First-principles data

r²SCAN predicts that Nb replacing Mo (site 2 of 4) in Ta$_{2}$Mo$_{3}$ [P4/mmm, tetragonal] (with 16.7% niobium) has an electronic DOS in a window of about ±0.4 eV centered on the Fermi energy of 0.733 states/eV per atom.